Calculated properties

| Crystal | Space group | System | Method | Remark | Mean electron effective mass [m_e] |
|---|---|---|---|---|---|
| Na2BeGeSb2 | P3m1 | - | SCAN | doubtful | 0.07 |
| alpha-nickel molybdate | - | +2.4% biaxial strain in (001), no Poisson relaxation | GGA-PBEsol | - | 1.66 |
| KBiHfTiO6 | F-43m | - | HSE06 | doubtful | 0.29 |
| Na2LiSbTe4 | I-4 | - | LDA | doubtful: the gap is so narrow that the bands may be inverted | 0.77 |
| CFN | Imm2 | external pressure of 1 GPa | rSCAN | - | 0.76 |
| Mg2Ti2Ir2InAl | P-4m2 | +1% biaxial strain in (001), no Poisson relaxation | r²SCAN | doubtful | 2.14 |
| Ba2CdBi2 | Cmc21 | - | r²SCAN | - | 0.07 |
| SrMg2Sb2O8 | R-3 | +2.25% equibiaxial strain in (0001) | GGA-PBEsol | - | 0.32 |